{"formula": "Al3Ru7", "sg": "C2/m", "xc": "HSE12s", "volume [Å³/atom]": 13.3}